DFT results

Calculations on SiH3CH3* → SiH2CH3* + H* over Si-terminated NbSi2(10-12) in the presence of 3.9 N(CH3)2 per nm² (1.53 nm² cell) with optB88-vdW//rev-vdW-DF2 (remark: not checked against measurements; an adsorbed state may be short-lived; the surface itself rearranges) yield a ΔE_r (each adsorbed species calculated separately) of -0.39 eV.